Calculations on the C-P pair (CSi–PSi) in β-Si₃N₄ (No. 176) (charge +1, Cs symmetry, atom: the defect's P, with 4 N as neighbours) with DFT (r2SCAN) yield an on-site force constant (stiffest axis, with all other atoms held) of 62.8 eV/Å², an on-site force constant (middle axis, with all other atoms held) of 40.7 eV/Å² and an on-site force constant (softest axis, with all other atoms held) of 37.6 eV/Å².

Calculations on the tetragonal P42/nmc phase of HfO₂ with Si on 3.12% of the cation sublattice and charge-uncompensated vacancies on 1.56% of the O sublattice (σ = 0, single SQS configuration, Hf₃₁SiO₆₃) with r2SCAN+rVV10 (remark: the cell is held, and may deform if free) yield an effective polar phonon frequency of 167 cm-1.

Calculations on the N_O defect in melt-quenched amorphous InGaZnO₄ (quench rate: 270 K/ps) (O site with d(O–Zn) = 1.93 Å and d(O–In) = 2.06, 2.13 Å in the defect-free cell, ε_F at CBM, μ = ½E(N₂) and ½E(O₂)) with hybrid DFT (HSE06) (remark: a learned potential made the glass; not checked against measurements, and a related check on crystals missed; one site in one model) yield a formation energy (charge -1) of 4.74 eV.

With DFT (r2SCAN), we obtain for an O atom (bonded to 1 Ga and 3 Zn; to 1 Ga and 2 Zn without the defect; 3.77 Å from the defect) at an O vacancy (charge 0; the missing O was bonded to 1 Ga and 3 Zn; nearest metals Zn at 1.4 Å, Ga at 1.6 Å, Zn at 2.0 Å, Zn at 2.0 Å and Ga at 3.1 Å) in amorphous In-Ga-Zn-O (In:Ga:Zn = 1:3:2) (remark: not checked against measurements; a learned potential made the glass; with the core hole its sign may differ) an initial-state O 1s binding-energy shift (relative to its element's mean in the defect-free film) of -0.14 eV and an initial-state O 1s binding-energy shift (relative to the same atom without the defect) of 0.14 eV.